{"formula": "copper", "sg": "Fm-3m", "case": "Si_Cu–P_Cu defect pair, 108-site cell, d_pair = 4.40 Å, site-to-site distance 4.37 Å, 2 host neighbors in common", "xc": "r2SCAN", "remark": "this method missed its lab check on indium's pairs in Cu and Ag", "binding energy (positive for attraction) [eV]": -0.018}